At the r²SCAN level, YBi(AsO4)2 in I-4m2, #119 shows a strongest IR peak position of 753 1/cm, a band strength A of the most intense IR absorption of 3174 km/mol, a summed IR intensity ΣI_IR of 9808 km/mol and a highest LO frequency of the IR-active modes of 915 1/cm. According to r²SCAN, Sr2CaO3 in Fddd, #70 (calculated at 600 K) has a frequency ω at which the normalized cumulative κ_L of 100 nm grains reaches 50% of 71 1/cm and a frequency ω at which the normalized cumulative κ_L of 100 nm grains reaches 90% of 163 1/cm.